Simulation summary

Within scalar-relativistic CCSD(T), a free pair of neutral vanadium and cobalt atoms (lowest-lying state found, central collision (b = 0), energy in the centre-of-mass frame) (remark: not checked against measurements; a point of its curve is missing) is found to have a minimum internuclear distance at a collision energy of 30 eV of 1.102 Å.